Simulation summary

compound; symmetry; system; functional; remark; result
(010) MoW2GeSi5 surface; Cm, #8; 6.9 Å film; PET-OMat-S (machine-learned potential); -; surface energy 1.93 J/m²
wurtzite InN; P63mc; C substituting for N, 12.5% C; GGA-PBE; doubtful; "net spin moment of the cell 0.273 μB; largest spin moment on one atom 0.065 μB"